First-principles data

a-Al2O3/a-In3GaZn2O8 stack, added F atom (bonded to 1 Zn at 2.07 Å and 1 In at 2.15 Å with an angle of 86°; 4.2 Å into the amorphous In3GaZn2O8 from the interface) at an O vacancy with added 2 F (charge 0; 6.6 Å into the amorphous In3GaZn2O8 from the interface) in a stack / HSE06 ΔSCF (remark: atoms' shifts narrowly missed their lab check; one small model of the interface; includes a wider rearrangement of the stack) / E_B(F 1s) with respect to the VBM of a-In3GaZn2O8, calibrated with a single experimental peak: 681.47 eV
pristine Ru(0001), F atom (bonded to Mo, and to Ru of the surface; F-Mo 1.98 Å, F-surface Ru 2.15 Å; one of 3 alike) of intact adsorbed MoF6, adsorbed at a surface density of 0.99 × 10¹⁴ per cm² / PBEsol ΔSCF on r²SCAN+rVV10 geometries (remark: its lab check passed, but had no case like this; at best metastable, as a reacted form is lower) / F 1s XPS peak position on a Fermi-referenced binding-energy scale calibrated with one measured line: 684.07 eV
bare amorphous InGaZnO4, F atom (bonded to C; F-C 1.34 Å; one of 3 alike) of intact adsorbed hexafluoroacetylacetone (enol), coverage 0.86 per nm² / PBEsol ΔSCF on r²SCAN+rVV10 geometries (remark: its lab check passed, but had no case like this; one small patch, and a learned potential made the glass; at best metastable, as a reacted form is lower; a bond of the surface opens) / F 1s core-electron binding energy (CEBE) from the adsorbate-free substrate's vacuum level on a scale anchored to one measured line: 693.49 eV
F-terminated m-HfO2(-111) (18.3 F nm⁻²), surface F atom (bonded to Hf; 0.5 Å below the adsorbate-free surface's top heavy atom) beside intact adsorbed EtSH, adsorbed at a surface density of 0.76 × 10¹⁴ per cm² / PBEsol ΔSCF on r²SCAN+rVV10 geometries (remark: its lab check passed, but had no case like this; the surface is metastable, as it has a lower form; a bond of the surface opens) / F 1s core-electron binding energy (CEBE) from the adsorbate-free substrate's vacuum level on a scale anchored to one measured line: 691.06 eV